Computed values

At the r2SCAN on HSE06 geometries level, a substitutional manganese impurity at the gallium site complexed with a substitutional calcium impurity at the gallium site in gallium nitride (charge -1, spin 2, about Cs symmetry, nucleus: Ga with 4 N at 1.90 to 1.96 Å, 3.29 Å from the atom with the most spin, mean of 2 alike) shows a CQ(⁶⁹Ga) of -10.7 MHz and a spin-up minus spin-down electron count in the atom's Voronoi cell of 0.008 electrons.